With r2SCAN+rVV10, we obtain for a free-standing (111) film of 5 cation layers cut from polar orthorhombic (Pca21) Hf0.5Zr0.5O2 (polar axis c, Hf and Zr in alternate planes, with 4 HF taken up on each face per 45 Å² cell) (remark: not checked against measurements; some molecules are loosely bound and turn easily; sensitive to the arrangement of H) a vacuum level offset ΔE$_{vac}$ (positive polar face minus negative polar face) of -3.24 eV and an ionisation energy change ΔIE from the bare film (bulk band-edge reference, two-face average) of -0.03 eV.